r2SCAN gives CaYP$_{2}$ (R-3m) a width of the photon-energy interval showing hyperbolic behaviour of 0.00 eV, a metric chroma (C*) of 13, a L* value of 60, a colour coordinate a* of 8, a CIELAB yellow-blue coordinate b* of 10 and a minimum plasma energy over polarizations of 2.74 eV.

HSE06 gives NaSiB$_{6}$ (Cmce) a calculated smallest direct gap of 3.22 eV.